Calculations on a C vacancy near the interface of SiO2 on 4H-SiC(11-20) (4-fold Si-coordinated site in 4H-SiC, 3.8 Å away from interface 2) with HSE (remark: one site in one model; shallow levels aren't counted; includes a wider rearrangement of the stack; the carrier is trapped on other atoms nearby) yield a stable charge state q at EF = EV (4H-SiC) of 2 e and a stable charge state at the CBM of 4H-SiC of -2 e.